At the r²SCAN+rVV10 level, a Cl atom (bonded to Si, and to Al of the surface) of intact adsorbed SiHCl3 on amorphous Al2O3 with 7.2 F atoms/nm² (adsorbate coverage of 0.90 per nm²) (remark: one small patch, and a learned potential made the glass; the surface is metastable, as it has a lower form; at best metastable, as a reacted form is lower) shows a d_Cl-Si of 2.11 Å, a bond length between adsorbate Cl and surface Al of 2.59 Å and a z − z(top heavy atom of the adsorbate-free surface) of 0.6 Å. At the r²SCAN+rVV10 level, a Cl atom (in Cl2Si; bonded to Si; one of 2 alike) of reacted SiCl4 (split into Cl2Si (on O) and 2 × Cl (on Ga)) on bare β-Ga2O3(010) (coverage 0.73 per nm²) (remark: the surface is metastable, as it has a lower form; other products may be lower) shows a d_Cl-Si of 2.03 Å and a z − z(top heavy atom of the adsorbate-free surface) of 3.0 Å.